Computed values

PBEsol gives a (110)-oriented full-Heusler ZrNi2Sn surface (6.6 Å thin film) a surface energy of 1.7 J/m2. GAM predicts that monoclinic KAuCl2 (space group C2/m) has a lowest optical phonon at the zone centre (negative if imaginary) of 73.25 cm⁻¹. HSE06 predicts that O substituting for C (OC) (next to 2 Hf and 4 Zr) in orthorhombic HfZr6C2N5 (space group Imm2) (site fraction 1/4) has a density of states within about 0.4 eV of the Fermi level of 0.241 states/eV per atom. HISS predicts that monoclinic In2Al2PSb3 (space group Pm) has a calculated widest gap near the Fermi level of 0.483 eV and a calculated gap between filled and empty levels of 0.483 eV. r2SCAN gives the (010) surface of MgF2 (space group Pbcn) (11.1 Å film) an electron affinity of 1.5 eV. r2SCAN predicts that a (010)-oriented monoclinic Pb5SnTe6 surface (space group C2/m) (6.8 Å thin film) has a work function of 4.2 eV. HISS gives a (001)-oriented orthorhombic HfCoAl2 surface (space group Cmcm) (9.9 Å thin film) a density of states within about 0.2 eV of the Fermi level of 0.191 states/eV per atom. optB88-vdW gives In substituting for Mo (InMo) (next to 3 S and 3 Se) in monoclinic W2Mo2S5Se3 (space group Cm) (site fraction 1/4) (remark: doubtful) a net spin moment of the cell of 0.473 μB and a largest spin moment on one atom of 0.197 μB. r2SCAN+SOC predicts that C substituting for N (next to 2 Hf and 4 Nb) in HfNb4N5 (space group I4/m) (1 in 20) has a density of states within about 0.4 eV of the Fermi level of 0.307 states/eV per atom. PBEsol+DMFT predicts that the (010) surface of Fe3B (space group Pnma) (6.5 Å film) has a largest lasting moment of a d shell in the paramagnet of 2.296 μB and a largest instantaneous moment of a d shell of 2.599 μB. PBEsol predicts that As substituting for O (AsO) in NiAs-type barium oxide (space group P6_3/mmc) (site fraction 1/24) (remark: doubtful) has a calculated widest gap near the Fermi level of 1.112 eV. When undoped BaO (rocksalt, Fm-3m) is measured, the band gap is 4.0 eV. HSE06 predicts that neutral antisite Zr on the Hf sublattice (ZrHf) in trigonal Hf2ZrC2N (space group P-3m1) (24 atoms/cell) has a density of states within about 0.4 eV of the Fermi level of 0.129 states/eV per atom. HSE12s predicts that tetragonal SrMnNiGe2 (space group I-4m2) has a calculated band gap of 0.0 eV. HISS gives a slab cut parallel to the (001) plane of LaPdIn2 (about 11 Å thick, with cadmium in place of the outermost indium) a calculated band gap of 0.0 eV. HSE06 gives neutral antisite Sn on the Br sublattice (SnBr) (2-fold site) in hexagonal tin(II) bromide (SnBr2) (space group P6_3/m) (36 atoms/cell) a calculated widest gap near the Fermi level of 1.310 eV, a calculated gap between filled and empty levels of 0.820 eV, a net spin moment of the cell of 1 μB and a largest spin moment on one atom of 0.228 μB. Measurements on undoped SnBr2 (Pnma) find a band gap of 3.4 eV. r2SCAN gives Cl substituting for Te (ClTe) (site 1 of 6) in trigonal TiMo3Se2Te6 (space group P3m1) (site fraction 1/18) a density of states within about 0.4 eV of the Fermi level of 0.434 states/eV per atom. LDA gives a (0001)-oriented hexagonal TiZn3 surface (space group P6_3/mmc) (6.4 Å thin film) (remark: doubtful: it includes the strain energy of another functional's geometry) a surface energy of 1.8 J/m2. HSE06 predicts that a (110)-oriented tetragonal HfNbMn2 surface (space group P4/mmm) (6.5 Å thin film) (remark: doubtful) has a work function of 4.3 eV. r2SCAN+D3(BJ)-ATM gives Ta substituting for vanadium (Ta_V) in orthorhombic MgVO3 (space group Cmcm) (site fraction 1/6) a substitution energy of 0.3 eV. PBEsol predicts that tetragonal MgGa2GeN4 (space group I-42m) has a calculated smallest direct gap of 2.088 eV. r2SCAN predicts that the (11-20) surface of MgYPd4Sn2 (space group R-3m) (4.6 Å film) has a surface energy of 1.0 J/m2. HSEsol predicts that a (110)-oriented tetragonal ZrTi2Nb2N5 surface (space group I4mm) (4.4 Å thin film) has a work function of 2.4 eV. r2SCAN+D3(BJ) gives Cl substituting for S in SiSSe (space group P-1) (1 in 12) a lattice constant a of 6.189 Å, a lattice constant b of 6.832 Å, a lattice constant c of 7.623 Å, a mean distance from the doped site to its 2 nearest neighbours of 2.583 Å and a change in volume per atom of 2.363 %. HSE06 predicts that Cd substituting for Mg (CdMg) (next to 4 In and 8 Mg) in tetragonal Mg6InAl (space group P4/mmm) (site fraction 1/24) has a density of states within about 0.4 eV of the Fermi level of 0.361 states/eV per atom.